DFT results

Task: estimate the DFT-r2SCAN result for B on C's site next to a vacancy of C in 4H-SiC in P63mc (4H polytype, charge +1, on the C site with 4 Si at 1.89 Å, atom: B with 4 Si at 1.87 to 1.95 Å, part of the defect).
Answer: QTAIM atomic charge of B in the ground state -2.53 e

Task: estimate the r2SCAN on r2SCAN+rVV10 geometries result for a B atom (bonded to 3 Cl, and to O of the surface) of intact adsorbed BCl3 on amorphous HfO2 with 6.7 OH per nm² (coverage 0.84 per nm²) (remark: one small patch, and a learned potential made the glass; a bond of the surface opens).
Answer: Q_Bader of B (ground state) 2.12 e, Bader atomic charge q(B) in the core-hole final state, hole charge counted 1.05 e and gain in QTAIM electron population of the adsorbate due to the core hole (exaggerates the charge transfer) 0.47

Task: estimate the DFT-r2SCAN result for the N vacancy (V_N) in boron nitride in F-43m, #216 (charge state -1) (remark: the vacancy's electrons may be shared out unevenly).
Answer: ⟨q_Bader⟩ over 4 B atoms at 1.5 Å from the defect centre 1.49 e, ⟨q_Bader⟩ over 4 N atoms at 2.5 Å from the defect centre -2.14 e and ⟨q_Bader⟩ over 8 N atoms at 2.6 Å from the defect centre -2.23 e